outward diffusion of B at the Mo(100) surface, 1.3 B atoms/nm², from its most stable site 2.15 to 4.3 Å deep to that up to 2.15 Å deep
functional: r2SCAN+rVV10 on rescaled rev-vdW-DF2 geometries
remark: not checked against measurements; not the effective barrier, as the route passes a lower minimum that would trap the atom
energy of the saddle point relative to the starting site (without zero-point energy): 1.61 eV